Within MVS, Zr3TiSe2Te6 (space group P2/m) is found to have an electronic DOS in a window of about ±0.4 eV centered on the Fermi energy of 0.260 states/eV per atom.
Within optPBE-vdW, Au substituting for Ru in RuNi3Al4 (space group Cmmm) (1 in 4) is found to have an electronic DOS in a window of about ±0.4 eV centered on the Fermi energy of 0.473 states/eV per atom.
A neutral vacancy on the Pt sublattice (site 1 of 4) in tetragonal Ti2Pt9Zn (space group P4/mmm) (cell size N_atoms = 24) was studied in r2SCAN+D3(BJ)-ATM, where its electronic DOS in a window of about ±0.4 eV centered on the Fermi energy equals 0.530 states/eV per atom.
tetragonal Fe2Al3 (space group I4/mmm) was studied in DFT-PBEsol, where its electronic DOS in a window of about ±0.4 eV centered on the Fermi energy equals 0.897 states/eV per atom, its spin polarization near the Fermi level equals -14.48 % and its maximum local spin moment equals 0.142 μB.
A neutral Si vacancy (5-fold site) in Y2Pd4ZnSi3 (space group P-4m2) (30-atom cell) was studied in hybrid DFT (HSE06), where its electronic DOS in a window of about ±0.4 eV centered on the Fermi energy equals 0.405 states/eV per atom.
Within HSEsol, cubic TiC is found to have an electronic DOS in a window of about ±0.4 eV centered on the Fermi energy of 0.088 states/eV per atom.
BaMg2AgGe (space group I4mm) was studied in TPSS, where its electronic DOS in a window of about ±0.4 eV centered on the Fermi energy equals 0.453 states/eV per atom.
Within r2SCAN-L, a Zn-on-Ta substitution in rhombohedral TaS2 (space group R-3m) (12.5% Zn substitution) (remark: doubtful) is found to have an electronic DOS in a window of about ±0.4 eV centered on the Fermi energy of 0.370 states/eV per atom.
A neutral N interstitial in Ta2Nb4CN5 (space group P-6m2) (48-atom cell) was studied in hybrid DFT (HSE06), where its electronic DOS in a window of about ±0.4 eV centered on the Fermi energy equals 0.122 states/eV per atom.
Within DFT-PBEsol, Ni substituting for Mn in Hf3Mn2Ir (space group P4/mmm) (1 in 8) is found to have an electronic DOS in a window of about ±0.4 eV centered on the Fermi energy of 0.762 states/eV per atom, a cell spin magnetic moment of 0.000 μB and a maximum local spin moment of 0.000 μB.
orthorhombic Sr3Pd2Cd2 (space group Immm) was studied in DFT (r2SCAN), where its electronic DOS in a window of about ±0.4 eV centered on the Fermi energy equals 0.471 states/eV per atom.
A neutral vacancy on the Ga sublattice in trigonal LaNi3GaB (space group P-31m) (cell size N_atoms = 36) was studied in BEEF-vdW, where its electronic DOS in a window of about ±0.4 eV centered on the Fermi energy equals 0.579 states/eV per atom.